Calculated properties

optB88-vdW on rev-vdW-DF2 geometries run on bare Co(0001) substrate, ordered monolayer of the alkyne C14H26 (R-C≡CH → RCC* + ½ H2, R = dodecyl), 1-molecule cell, 3.81 molecules/nm² (remark: this kind of calculation missed its lab check; such changes were mostly too negative; noisy by about 0.05 eV) finished: coating-induced work function change = -1.15 eV
optB88-vdW on rev-vdW-DF2 geometries run on clean (100) facet of TiN, ordered monolayer of the phosphonic acid C12H27O3P (R-PO(OH)2 → RPO3* + H2, R = dodecyl), 1-molecule cell, 3.74 molecules/nm² (remark: this kind of calculation missed its lab check; such changes were mostly too negative; noisy by about 0.05 eV) finished: coating-induced work function change = 0.69 eV
optB88-vdW on rev-vdW-DF2 geometries run on hydroxylated α-Al2O3(0001), with 15.3 bridging OH per nm², ordered monolayer of the aminosilane C15H35NSi (O-H* + R-SiMe2(NMe2) → O-SiMe2R* + HNMe2, R = undecyl), 2.04 molecules per nm², 2 per cell (remark: this kind of calculation missed its lab check; such changes were mostly too negative) finished: ΔΦ (vacuum level shift, no band bending) = 0.28 eV
r2SCAN+rVV10 on rev-vdW-DF2 geometries run on bare Cu(111) substrate, ordered monolayer of the phosphonic acid C8H19O3P (R-PO(OH)2 → RPO3* + H2, R = octyl), 1-molecule cell, 3.64 molecules/nm² (remark: this kind of calculation missed its lab check; such changes were mostly too negative) finished: coating-induced work function change = -0.75 eV
r2SCAN+rVV10 on rev-vdW-DF2 geometries run on clean (111) facet of Cu2O, ordered monolayer of the phosphonic acid C6H7O3P (R-PO(OH)2 → RPO3H* + H*, R = phenyl, H* on a surface anion), 1-molecule cell, 3.23 molecules/nm² (remark: this kind of calculation missed its lab check; such changes were mostly too negative; a non-stoichiometric surface may be more stable; includes a rearrangement of the surface) finished: ΔΦ (vacuum level shift, no band bending) = -1.03 eV
r2SCAN+rVV10 on rev-vdW-DF2 geometries run on clean anatase TiO2(101) surface, ordered monolayer of the phosphonic acid C4H11O3P (R-PO(OH)2 → RPO3H* + H*, R = butyl, H* on a surface anion), 1-molecule cell, 2.58 molecules/nm² (remark: this kind of calculation missed its lab check; such changes were mostly too negative) finished: ΔΦ (vacuum level shift, no band bending) = -1.31 eV
rev-vdW-DF2 run on H–Si(111) (one H on each surface Si), ordered monolayer of the alkene C4H8 (Si-H* + R-CH=CH2 → Si-CH2CH2R*, R = ethyl), 2-molecule cell, 3.13 molecules/nm² (remark: this kind of calculation missed its lab check; such changes were mostly too negative) finished: ΔΦ (vacuum level shift, no band bending) = -0.63 eV
optB88-vdW on rev-vdW-DF2 geometries run on bare Mo(110) substrate, ordered monolayer of the thiol C4H10S (R-SH → RS* + ½ H2, R = butyl), 2-molecule cell, 4.09 molecules/nm² (remark: this kind of calculation missed its lab check; such changes were mostly too negative; noisy by about 0.05 eV) finished: coating-induced work function change = -1.90 eV
BEEF-vdW on rev-vdW-DF2 geometries run on bare wurtzite ZnO(10-10), ordered monolayer of the phosphonic acid C4H11O3P (R-PO(OH)2 → RPO3H* + H*, R = butyl, H* on a surface anion), 2-molecule cell, 3.98 molecules/nm² (remark: this kind of calculation missed its lab check; such changes were mostly too negative; a proton has passed between the heads, so the equation gives their average form) finished: ΔΦ (vacuum level shift, no band bending) = -0.16 eV
r2SCAN+rVV10 on rev-vdW-DF2 geometries run on bare monoclinic HfO2(-111), ordered monolayer of the phosphonic acid C11H26NO3P (R-PO(OH)2 → RPO3H* + H*, R = 11-aminoundecyl, H* on a surface anion), 4.58 molecules per nm², 2 per cell (remark: this kind of calculation missed its lab check; such changes were mostly too negative; a proton has passed between the heads, so the equation gives their average form) finished: ΔΦ (vacuum level shift, no band bending) = -1.82 eV
rev-vdW-DF2 run on clean monoclinic WO3(001), ordered monolayer of the phosphonic acid C6H7O3P (R-PO(OH)2 → RPO3H* + H*, R = phenyl, H* on a surface anion), 2-molecule cell, 3.69 molecules/nm² (remark: this kind of calculation missed its lab check; such changes were mostly too negative; protons moved, so the layer isn't quite the equation's product) finished: ΔΦ (vacuum level shift, no band bending) = -2.16 eV
r2SCAN+rVV10 on rev-vdW-DF2 geometries run on α-quartz SiO2(0001) with a surface concentration of geminal silanols of 9.7 × 10¹⁴ cm⁻², ordered monolayer of the aminosilane C15H35NSi (O-H* + R-SiMe2(NMe2) → O-SiMe2R* + HNMe2, R = undecyl), 2-molecule cell, 2.44 molecules/nm² (remark: this kind of calculation missed its lab check; such changes were mostly too negative) finished: ΔΦ (vacuum level shift, no band bending) = -0.65 eV